compound & space group & method & L* & redness (a*) & b* coordinate in CIELAB colour space & CIELAB chroma C* \\
\hline
Rh₂InSi & P4/mmm & r2SCAN & 75 & -2 & 3 & 4 \\
ScNbMn₄ & R3m & r2SCAN & 79 & 0.00 & 3 & 3 \\
Pd5AlI2 & I4/mmm & r²SCAN+rVV10 & 79 & -1 & 7 & 7 \\
CaMg₂Ga₂ & I4/mmm & r2SCAN & 83 & 2 & 18 & 18 \\
SrCdSi & P6₃/mmc & r2SCAN & 79 & 0.00 & 10 & 10 \\
RhInGe & P-62m & r2SCAN & 77 & 4 & 3 & 5 \\
YSc4Se5 & Immm & r2SCAN & 71 & 8 & 54 & 55 \\
HfTiMoAl & P4mm & r2SCAN & 79 & -2 & 0.00 & 2 \\
Ti₅C₄O & Immm & r2SCAN & 67 & -1 & -7 & 7 \\
Ba2PtAu3Sb4 & P-4m2 & r²SCAN+rVV10 & 75 & 0.00 & 1 & 1 \\
In₁₂Sn₆Bi & R-3m & r2SCAN & 92 & 1 & 0.00 & 1 \\
Zr₂Ir₂Au & P4/mbm & r2SCAN & 77 & -3 & 5 & 6 \\
PtAuIn₂ & P-3m1 & r2SCAN & 82 & 0.00 & 9 & 9 \\
Mg₂Ni₂PtZn₅ & P4/mbm & r2SCAN & 80 & 3 & 3 & 4 \\
La₃Ni₇Ge₄ & C2/m & r2SCAN & 78 & 1 & 5 & 6 \\
Ca₃PdIn₃Sn₂ & P-62m & r2SCAN & 82 & 0.00 & 9 & 9 \\